formula & space group & system & theory & remark & result \\
\hline
4H-SiC & P6$_3$mc & defect pair of a Cl dopant on a C site and F at an interstitial site, 4H polytype, charge +2, on the C site with 4 Si at 1.89 Å, atom: Si with 1 F at 1.83 Å, 3 C at 1.85 to 1.86 Å and 1 Cl at 2.49 Å, 1.8 Å from the defect & r²SCAN ΔSCF & such values missed their lab check; the frozen core may make Si's shifts 10 to 20% too large & Si 2p core-level shift relative to the same site in the perfect crystal 1.88 eV; Si 2p core-level binding energy shift relative to the average over Si sites in the perfect crystal 1.90 eV; initial-state Si 2p binding-energy shift with respect to the corresponding site in the pristine crystal 1.86 eV; final-state term of the Si 2p CLS (referenced to the equivalent site in the defect-free bulk) 0.02 eV \\
baddeleyite-type HfO$_2$ & - & N dopant on an O site, three-coordinate oxygen site, charge state -1, defect density 1 × 10^20 cm^-3, without electron-phonon scattering & r²SCAN + T-matrix and Boltzmann transport & this method missed its lab check on dopants that give free carriers; the defect's scattering is probably a little low; the host's anharmonic force constants fit less well than usual & average inverse phonon lifetime due to defects at 1.5 THz 0.20 ns⁻¹; average inverse phonon lifetime due to defects at 2 THz 0.81 ns⁻¹; average inverse phonon lifetime due to defects at 3 THz 10 ns⁻¹; average inverse phonon lifetime due to defects at 4 THz 14 ns⁻¹; average inverse phonon lifetime due to defects at 6 THz 13 ns⁻¹; average inverse phonon lifetime due to defects at 8 THz 25 ns⁻¹ \\
Cu3Al & Pmmn & Cu-Al divacancy, with the a axis shorter than b & r²SCAN + transition-state theory with r²SCAN vibrations & this method missed its lab check on diffusion in compounds; its lowest form is 2 × Cu vacancy plus Cu on Al's site; a lower path may exist & log10(D$_{defect}$,a / cm² s⁻¹) at 300 °C -11.1 \\
the reaction SiI3* → SiI2* + I* on Si-terminated TiSi(210) (axes b < c < a) & - & - & RPBE//rev-vdW-DF2 & an adsorbate has partly split; further bonds break past the saddle & activation barrier relative to the adsorbed reactant 0.06 eV \\